{"formula": "Nb24O25", "sg": "Pm-3m, cubic", "xc": "DFT-r2SCAN", "heat of formation [eV atom⁻¹]": -2.23}